Calculated properties

tetragonal Br₂HK(100) [I4/mcm, tetragonal], 3.6 Å slab by SCAN -> ionisation energy 7.05 eV
trigonal CdI₂ [P3̄m1, trigonal], two-dimensional (2D) nanosheet, 4 monolayers by rev-vdW-DF2 -> ionisation energy 6.49 eV
hexagonal FLaS(112̄0) [P6̄m2, hexagonal], 4.1 Å slab by DFT-LDA -> ionisation energy 6.97 eV
OsSbTa, (110) slab, around 13 Å in thickness, indices relative to the ordered structure's axes by HSE -> ionisation energy 4.39 eV